Simulation summary

Calculations on manganese pyroarsenate (C2/m) (antiferromagnetic order between adjacent (100) planes) with DFT-PBEsol yield a magnetization M of 0.00 μB/atom.